Computed values

r2SCAN gives La1 Pd2 Rh1 Sn3 Y2 (Amm2, orthorhombic) a states at Fermi level with spin-orbit coupling of 0.42 per eV per atom. r2SCAN predicts that Ge2 Ho2 Mg1 (P4/mbm, tetragonal) has an electrons per atom (filled shells, Ho 5d) of 2.3, a band centre from the Fermi level (filled shells, Ho 5d) of -2.22 eV, an electrons per atom (filled shells, Ge 4s) of 1.4, a band centre from the Fermi level (filled shells, Ge 4s) of -8.87 eV, an electrons per atom (filled shells, Ge 4p) of 3.2 and a band centre from the Fermi level (filled shells, Ge 4p) of -2.73 eV.